Calculated properties

C5H3I2N in Fmm2, at 2 GPa / PBEsol+D3(BJ) / effective mass of electrons 0.70 m_0
YScGaN3 in Imm2, at 2.5 GPa / LAK / effective mass of electrons 0.41 m_0
NaAgI6 in P-1, -0.75% biaxial strain in the (001) plane / MS-PBEl / effective mass of electrons 1.07 m_0
Sr3Y2MoO9 in P-3m1, on the lattice of Ba3Y2MoO9 / r2SCAN / effective mass of electrons 0.93 m_0
Ba2GeO4 (barium orthogermanate) in P2_1/c / r2SCAN / effective mass of electrons 0.41 m_0
C2N2O6S2 in C2/c / optB88-vdW (remark: doubtful) / effective mass of electrons 4.14 m_0
pyrochlore indium disilicate, +5.4% shear strain between [001] and [110] / r2SCAN / effective mass of electrons 0.31 m_0
RbIBr2 (rubidium dibromoiodide) in R-3m / HSE06 / effective mass of electrons 0.77 m_0
CaSnC2O6 in R-3, +3% biaxial strain in the (0001) plane / SCAN (remark: doubtful) / effective mass of electrons 1.60 m_0
In4Al2P5As in P3m1 / HSE06 / effective mass of electrons 0.12 m_0
Cu2GeSn3O6 in Cm / r2SCAN (remark: doubtful: the gap is so narrow that the bands may be inverted) / effective mass of electrons 0.25 m_0
K2SiAsP in Ima2 / HSE06 / effective mass of electrons 0.72 m_0
PbRuO3 in P21/m, at 2 GPa / rVV10 (remark: doubtful) / effective mass of electrons 3.10 m_0
MgAlInPbO6 in R3 / r2SCAN+rVV10 / effective mass of electrons 0.27 m_0
Sr2Sc2O5 in P4/mmm / PBEsol / effective mass of electrons 0.74 m_0
LiLuNiGe in F-43m / MS1 / effective mass of electrons 0.50 m_0
KRhSe2 in R-3m, +2% uniaxial strain along [0001] / MVS / effective mass of electrons 0.37 m_0
ScOBr (scandium oxybromide) in C2/m, on the lattice of ScOI / rVV10 (remark: doubtful) / effective mass of electrons 1.86 m_0
BiNS2F6 in Cmmm / rev-vdW-DF2 / effective mass of electrons 1.75 m_0
Pb2ScBiO6 in R-3, -0.75% uniaxial strain along [0001] / PBEsol / effective mass of electrons 0.53 m_0
BeCdSe2 in I-42d / r2SCAN / effective mass of electrons 0.18 m_0
CO2 (carbon dioxide) in P6_222 / HSE06 / effective mass of electrons 1.13 m_0
Al2TeSe4 in C2/m / r2SCAN+D3(BJ) / effective mass of electrons 0.30 m_0
AlBiO3 in C2/m / TASK / effective mass of electrons 0.77 m_0
InAlWO6 in P-31c, +1.2% biaxial strain in the (11-20) plane / r2SCAN / effective mass of electrons 0.99 m_0
Al4PAs3 in Amm2 / PBEsol / effective mass of electrons 0.30 m_0
AsSF in P21 / r2SCAN+D3(BJ) / effective mass of electrons 0.68 m_0
InSbSSe2 in P3m1, -1% uniaxial strain along [11-20] / rev-vdW-DF2 / effective mass of electrons 0.15 m_0
K2AuCuSe2 in C2/m, +1.5% biaxial strain in the (010) plane, other dimensions held / PBEsol / effective mass of electrons 0.33 m_0
C2H9N4Te4P in Cc / r2SCAN+D3(BJ) / effective mass of electrons 1.08 m_0
Pb3CdTe4 in R-3m, +2.4% biaxial strain in the (0001) plane / PBEsol / effective mass of electrons 0.13 m_0
rhombohedral tungsten disulfide, +3% shear strain between [1-100] and [11-20] / rev-vdW-DF2 (remark: doubtful) / effective mass of electrons 0.56 m_0